Computed values

Mo-Pt-Cu compound MoPt₉Cu₂ [P4/mmm, #123]
functional: DFT-r2SCAN
unscreened plasma frequency: 4.22 eV
Fermi-surface rms average of v_F: 3.19 ×10⁵ m/s
ρλ: 9.81 ×10⁻¹⁶ Ω m²
smallest principal plasma frequency: 3.23 eV
maximum Drude plasma frequency: 4.64 eV
resistivity–mean free path product along the best axis: 8.33 ×10⁻¹⁶ Ω m²

La-Pd-Ag-In compound La₃PdAg₂In₃ [P6̄2m, #189]
functional: DFT-r2SCAN
unscreened plasma frequency: 2.93 eV
Fermi-surface rms average of v_F: 3.62 ×10⁵ m/s
ρλ: 21.7 ×10⁻¹⁶ Ω m²
smallest principal plasma frequency: 2.52 eV
maximum Drude plasma frequency: 3.62 eV
resistivity–mean free path product along the best axis: 13.8 ×10⁻¹⁶ Ω m²

chromium manganese iridium germanide (CrMnIrGe) [F4̄3m, #216]
functional: DFT-r2SCAN
unscreened plasma frequency: 2.55 eV
Fermi-surface rms average of v_F: 2.57 ×10⁵ m/s
ρλ: 24.9 ×10⁻¹⁶ Ω m²
spin polarisation of the current: 37 %

CsCo2S2 [I4/mmm]
functional: DFT-r2SCAN
unscreened plasma frequency: 1.92 eV
Fermi-surface rms average of v_F: 2.58 ×10⁵ m/s
ρλ: 38.0 ×10⁻¹⁶ Ω m²
smallest principal plasma frequency: 0.26 eV
maximum Drude plasma frequency: 2.35 eV
resistivity–mean free path product along the best axis: 25.7 ×10⁻¹⁶ Ω m²

Y-Cu-Au compound Y₃CuAu₃ [Imm2, #44]
functional: DFT-r2SCAN
unscreened plasma frequency: 3.73 eV
Fermi-surface rms average of v_F: 4.41 ×10⁵ m/s
ρλ: 17.6 ×10⁻¹⁶ Ω m²
smallest principal plasma frequency: 3.25 eV
maximum Drude plasma frequency: 4.03 eV
resistivity–mean free path product along the best axis: 15.6 ×10⁻¹⁶ Ω m²

La-Cu-Zn compound La₂Cu₇Zn₃ [P2/m, #10]
functional: DFT-r2SCAN
unscreened plasma frequency: 4.51 eV
Fermi-surface rms average of v_F: 4.72 ×10⁵ m/s
ρλ: 12.3 ×10⁻¹⁶ Ω m²
smallest principal plasma frequency: 3.65 eV
maximum Drude plasma frequency: 5.63 eV
resistivity–mean free path product along the best axis: 8.72 ×10⁻¹⁶ Ω m²

Ca-Rh-Zn compound CaRh₂Zn₃ [P6/mmm, #191]
functional: DFT-r2SCAN
unscreened plasma frequency: 3.10 eV
Fermi-surface rms average of v_F: 4.28 ×10⁵ m/s
ρλ: 23.8 ×10⁻¹⁶ Ω m²
smallest principal plasma frequency: 2.65 eV
maximum Drude plasma frequency: 3.86 eV
resistivity–mean free path product along the best axis: 18.3 ×10⁻¹⁶ Ω m²

Ti₄CN₃ [R3̄m, #166]
functional: DFT-r2SCAN
unscreened plasma frequency: 6.15 eV
Fermi-surface rms average of v_F: 6.29 ×10⁵ m/s
ρλ: 8.54 ×10⁻¹⁶ Ω m²
smallest principal plasma frequency: 5.52 eV
maximum Drude plasma frequency: 6.44 eV
resistivity–mean free path product along the best axis: 7.89 ×10⁻¹⁶ Ω m²

tantalum chromium aluminum carbide (Ta₃CrAl₂C₂) [P3m1, #156]
functional: DFT-r2SCAN
unscreened plasma frequency: 3.53 eV
Fermi-surface rms average of v_F: 4.47 ×10⁵ m/s
ρλ: 19.8 ×10⁻¹⁶ Ω m²
smallest principal plasma frequency: 1.84 eV
maximum Drude plasma frequency: 4.13 eV
resistivity–mean free path product along the best axis: 15.2 ×10⁻¹⁶ Ω m²

Ca-Zr-Pd compound CaZrPd₂ [P4/mmm, #123]
functional: DFT-r2SCAN
unscreened plasma frequency: 4.60 eV
Fermi-surface rms average of v_F: 5.18 ×10⁵ m/s
ρλ: 12.8 ×10⁻¹⁶ Ω m²
smallest principal plasma frequency: 3.91 eV
maximum Drude plasma frequency: 4.91 eV
resistivity–mean free path product along the best axis: 11.8 ×10⁻¹⁶ Ω m²

NiCo5Te12 [C2/m]
functional: r2SCAN+rVV10
unscreened plasma frequency: 3.61 eV
Fermi-surface rms average of v_F: 5.49 ×10⁵ m/s
ρλ: 21.6 ×10⁻¹⁶ Ω m²
smallest principal plasma frequency: 1.78 eV
maximum Drude plasma frequency: 4.26 eV
resistivity–mean free path product along the best axis: 15.5 ×10⁻¹⁶ Ω m²

Sc-Ni-Ir compound Sc₈Ni₂Ir [C2/m, #12]
functional: DFT-r2SCAN
unscreened plasma frequency: 1.82 eV
Fermi-surface rms average of v_F: 1.77 ×10⁵ m/s
ρλ: 29.1 ×10⁻¹⁶ Ω m²
smallest principal plasma frequency: 1.31 eV
maximum Drude plasma frequency: 2.28 eV
resistivity–mean free path product along the best axis: 18.9 ×10⁻¹⁶ Ω m²

potassium vanadium bromide (KV₂Br₆) [C2/m, #12]
functional: r2SCAN+U+rVV10
unscreened plasma frequency: 0.39 eV
Fermi-surface rms average of v_F: 0.76 ×10⁵ m/s
ρλ: 274 ×10⁻¹⁶ Ω m²
smallest principal plasma frequency: 0.14 eV
maximum Drude plasma frequency: 0.56 eV
resistivity–mean free path product along the best axis: 136 ×10⁻¹⁶ Ω m²

Sr2Ni9Ge [Cmmm]
functional: DFT-r2SCAN
unscreened plasma frequency: 2.98 eV
Fermi-surface rms average of v_F: 2.63 ×10⁵ m/s
ρλ: 16.4 ×10⁻¹⁶ Ω m²
smallest principal plasma frequency: 2.70 eV
maximum Drude plasma frequency: 3.43 eV
resistivity–mean free path product along the best axis: 13.4 ×10⁻¹⁶ Ω m²

lanthanum iron carbide (La₂FeC) [Immm, #71]
functional: r2SCAN+rVV10
unscreened plasma frequency: 2.30 eV
Fermi-surface rms average of v_F: 3.02 ×10⁵ m/s
ρλ: 30.3 ×10⁻¹⁶ Ω m²
smallest principal plasma frequency: 1.77 eV
maximum Drude plasma frequency: 2.68 eV
resistivity–mean free path product along the best axis: 25.5 ×10⁻¹⁶ Ω m²

Pt-Cu compound Pt₄Cu₃ [R3, #146]
functional: DFT-r2SCAN
unscreened plasma frequency: 2.90 eV
Fermi-surface rms average of v_F: 2.29 ×10⁵ m/s
ρλ: 15.1 ×10⁻¹⁶ Ω m²
smallest principal plasma frequency: 2.61 eV
maximum Drude plasma frequency: 3.41 eV
resistivity–mean free path product along the best axis: 12.0 ×10⁻¹⁶ Ω m²